Calculated properties

ordered Sn<sub>0.5</sub>Ge<sub>0.5</sub>Bi<sub>2</sub>Te<sub>4</sub>, sheet, in-plane ε<sub>xx</sub> = ε<sub>yy</sub> = +3.6% | PBEsol | mean electron mass: 0.10 m_e
Cu<sub>3</sub>AgO<sub>2</sub> (R-3m, no. 166) | HSE06 | calculated band gap: 1.92 eV